First-principles data

| Compound | Case | Theory | Remark | Result |
|---|---|---|---|---|
| initially bare MgO(100), then modified (O replaced by 2 F: 11.4 per nm²) | recoil ejection of Mg from the surface, kick along the outward normal to the Mg atom, which has 5 Mg-F bonds to the surface and lies 0.45 Å below the highest atom, 1.41 nm² cell at 0 K | r²SCAN+rVV10 on r²SCAN geometries | not checked against measurements | unrelaxed binding energy of Mg (cost of removal as a neutral atom, all atoms fixed) 14.05 eV |
| rearranged form of α-cristobalite SiO2(101) with NH2 | recoil ejection of Si(NH2) from the surface, entire Si(NH<sub>2</sub>) fragment knocked perpendicularly away from the surface, initially held by 3 Si–O bonds with its Si atom 2.35 Å lower than the highest atom, lateral cell area 1.63 nm², 0 K | r²SCAN+rVV10 on r²SCAN geometries | not checked against measurements | unrelaxed removal energy of neutral Si(NH<sub>2</sub>) (all atoms fixed) 16.00 eV |